DFT results

| formula | symmetry | system | method | remark | result |
|---|---|---|---|---|---|
| GaTe | - | sheet | r2SCAN | - | CBM effective mass 0.28 mₑ |
| rhombohedral Be3PbS2Se2 | R3m | - | PET-OMat-S (machine-learned potential) | - | mean atomic volume 19.6 A^3/atom |
| MnCo7 | P4/mmm | - | PBE | - | E_f 0.07 eV atom⁻¹ |
| tetragonal AsPdV4 | P4/mcc | - | PBE | - | E_f -0.06 eV atom⁻¹ |
| MgCd3S2Se2 | P3m1 | - | PET-MAD-S 1.6 (machine-learned potential) | - | incompressibility 54 GPa |
| ScInN2 | R-3m | - | vdW-DF-cx | - | wavenumber of the lowest-lying optical phonon at the Brillouin zone centre (negative if imaginary) 138.6 cm-1 |
| rhombohedral AlGaPSb | R3m | (10-10) plane strained biaxially by -1.5% | PBEsol | - | total energy per atom referenced to zero strain 4.746 meV per atom; average of the two in-plane principal stresses (tension taken as positive) -2.120 GPa |
| trigonal CN3TiW3 | P3m1 | - | WC | doubtful: it includes the strain energy of another functional's geometry | E_f -0.58 eV atom⁻¹ |